Computed values

- B2 AlPd (Pm-3m, cubic), -1.2% equibiaxial strain in (001): r2SCAN meta-GGA (remark: doubtful: the k-mesh, or the interpolation on it, may be too coarse) volume 14.1 Å³/atom